Calculated properties

Hf2TcRh (space group Fm-3m) by r²SCAN => lowest principal value of ρe-ph at room temperature from the r2SCAN functional 9.85 uOhm cm, r2SCAN electrical resistivity anisotropy ratio (max/min) 1, electrical resistivity due to phonon scattering at 77 K, calculated with Ziman's formula and the r2SCAN functional 1.41 uOhm cm, temperature coefficient of the phonon-limited resistivity at room temperature in r2SCAN 0.365 % per K, electron transport lifetime τtr at room temperature (Drude model, r2SCAN) 35.3 fs, unscreened plasma frequency ωp from the r²SCAN functional 3.75 eV
CaY2SbPo2 (space group P-3m1) by r²SCAN => lowest principal value of ρe-ph at room temperature from the r2SCAN functional 24.12 uOhm cm, r2SCAN electrical resistivity anisotropy ratio (max/min) 4.31, electrical resistivity due to phonon scattering at 77 K, calculated with Ziman's formula and the r2SCAN functional 5.99 uOhm cm, temperature coefficient of the phonon-limited resistivity at room temperature in r2SCAN 0.351 % per K, electron transport lifetime τtr at room temperature (Drude model, r2SCAN) 17.3 fs, unscreened plasma frequency ωp from the r²SCAN functional 2.95 eV
Zr2CN (space group P4/mmm) by r²SCAN => lowest principal value of ρe-ph at room temperature from the r2SCAN functional 12.82 uOhm cm, r2SCAN electrical resistivity anisotropy ratio (max/min) 1.19, Ziman resistivity ρe-ph at T = 77 K 1.02 uOhm cm, temperature coefficient of the phonon-limited resistivity at room temperature in r2SCAN 0.47 % per K, electron transport lifetime τtr at room temperature (Drude model, r2SCAN) 8.9 fs, unscreened plasma frequency ωp from the r²SCAN functional 6.18 eV
CaNiAl4 (space group Cmcm) by r²SCAN => lowest principal value of ρe-ph at room temperature from the r2SCAN functional 8.12 uOhm cm, r2SCAN electrical resistivity anisotropy ratio (max/min) 2.77, Ziman resistivity ρe-ph at T = 77 K 1.66 uOhm cm, temperature coefficient of the phonon-limited resistivity at room temperature in r2SCAN 0.378 % per K, electron transport lifetime τtr at room temperature (Drude model, r2SCAN) 13.9 fs, unscreened plasma frequency ωp from the r²SCAN functional 5.25 eV
Li2CuP2 (space group I-4m2) by r²SCAN => lowest principal value of ρe-ph at room temperature from the r2SCAN functional 11.19 uOhm cm, r2SCAN electrical resistivity anisotropy ratio (max/min) 1.18, electrical resistivity due to phonon scattering at 77 K, calculated with Ziman's formula and the r2SCAN functional 1.47 uOhm cm, temperature coefficient of the phonon-limited resistivity at room temperature in r2SCAN 0.39 % per K, electron transport lifetime τtr at room temperature (Drude model, r2SCAN) 17.7 fs, unscreened plasma frequency ωp from the r²SCAN functional 4.71 eV
LiPt2In (space group I4/mmm) by r²SCAN => lowest principal value of ρe-ph at room temperature from the r2SCAN functional 3.21 uOhm cm, r2SCAN electrical resistivity anisotropy ratio (max/min) 1.55, electrical resistivity due to phonon scattering at 77 K, calculated with Ziman's formula and the r2SCAN functional 0.80 uOhm cm, temperature coefficient of the phonon-limited resistivity at room temperature in r2SCAN 0.356 % per K, electron transport lifetime τtr at room temperature (Drude model, r2SCAN) 22.2 fs, unscreened plasma frequency ωp from the r²SCAN functional 7.23 eV
AuIn (space group P6_3/mmc) by r²SCAN => lowest principal value of ρe-ph at room temperature from the r2SCAN functional 10.39 uOhm cm, r2SCAN electrical resistivity anisotropy ratio (max/min) 1.37, electrical resistivity due to phonon scattering at 77 K, calculated with Ziman's formula and the r2SCAN functional 2.61 uOhm cm, temperature coefficient of the phonon-limited resistivity at room temperature in r2SCAN 0.339 % per K, electron transport lifetime τtr at room temperature (Drude model, r2SCAN) 6.8 fs, unscreened plasma frequency ωp from the r²SCAN functional 7.93 eV
Sc2NS (space group P6_3/mmc) by r²SCAN => lowest principal value of ρe-ph at room temperature from the r2SCAN functional 19.27 uOhm cm, r2SCAN electrical resistivity anisotropy ratio (max/min) 8.29, electrical resistivity due to phonon scattering at 77 K, calculated with Ziman's formula and the r2SCAN functional 1.38 uOhm cm, temperature coefficient of the phonon-limited resistivity at room temperature in r2SCAN 0.45 % per K, electron transport lifetime τtr at room temperature (Drude model, r2SCAN) 12.1 fs, unscreened plasma frequency ωp from the r²SCAN functional 3.85 eV
Sc2BC2 (space group I4/mmm) by r²SCAN => lowest principal value of ρe-ph at room temperature from the r2SCAN functional 12.17 uOhm cm, r2SCAN electrical resistivity anisotropy ratio (max/min) 2.49, electrical resistivity due to phonon scattering at 77 K, calculated with Ziman's formula and the r2SCAN functional 0.91 uOhm cm, relative temperature coefficient of the electron-phonon resistivity, d(ln ρ)/dT, at room temperature 0.49 % per K, electron transport lifetime τtr at room temperature (Drude model, r2SCAN) 16.2 fs, unscreened plasma frequency ωp from the r²SCAN functional 3.86 eV
YbGa3 (space group Pm-3m) by r²SCAN => lowest principal value of ρe-ph at room temperature from the r2SCAN functional 13.30 uOhm cm, r2SCAN electrical resistivity anisotropy ratio (max/min) 1, Ziman resistivity ρe-ph at T = 77 K 2.60 uOhm cm, temperature coefficient of the phonon-limited resistivity at room temperature in r2SCAN 0.348 % per K, electron transport lifetime τtr at room temperature (Drude model, r2SCAN) 14.2 fs, unscreened plasma frequency ωp from the r²SCAN functional 5.09 eV
CaNiGeN (space group P4/nmm) by r²SCAN => lowest principal value of ρe-ph at room temperature from the r2SCAN functional 23.72 uOhm cm
AcPdAu (space group P63/mmc) by r²SCAN => lowest principal value of ρe-ph at room temperature from the r2SCAN functional 25.92 uOhm cm, r2SCAN electrical resistivity anisotropy ratio (max/min) 1.82, electrical resistivity due to phonon scattering at 77 K, calculated with Ziman's formula and the r2SCAN functional 7.23 uOhm cm, temperature coefficient of the phonon-limited resistivity at room temperature in r2SCAN 0.338 % per K, Drude relaxation time at room temperature 8.3 fs, unscreened plasma frequency ωp from the r²SCAN functional 4.39 eV